Computed values

crystal  case  theory  remark  result
a free-standing (111) film of 6 cation layers cut from polar orthorhombic (Pca21) HfO2  polar axis c, 1×2 cell, with 2 × (OH⁻ added on the positive face and H⁺ added on the negative face), doped with 2 Al for Hf and 1 O vacancy per 90 Å² cell, dopants in the outermost cation layer at the polarization's positive face  PBEsol on r2SCAN+rVV10 geometries  not checked against measurements; includes a lasting rearrangement of the host  energy to dissolve Al from α-alumina, with the displaced host cations forming monoclinic HfO2 0.295 eV per Al
a free-standing (010) film of 6 cation layers cut from polar orthorhombic (Pca21) ZrO2  polar axis c, 2×1 cell, bare, doped with 2 Al for Zr and 1 O vacancy per 54 Å² cell, dopants in the middle layers  one-shot HSE06 on r2SCAN+rVV10 orbitals and geometries  not checked against measurements; the doped film is only metastable; includes a rearrangement of a face  energy to dissolve Al from α-alumina, with the displaced host cations forming monoclinic ZrO2 0.605 eV per Al
unsupported ultrathin film of rutile-phase TiO2 (P42/mnm) consisting of 6 cation planes parallel to (110)  2×1, bare, 1 Al for Ti and 1 interstitial H per cell (38 Å²), dopants in the middle layers of the film  LDA on r2SCAN+rVV10 geometries  not checked against measurements  solution energy (taking up corundum and H2O and giving off rutile TiO2) -0.179 eV per Al; absolute difference in vacuum-level step between the doped and undoped films 0.19 eV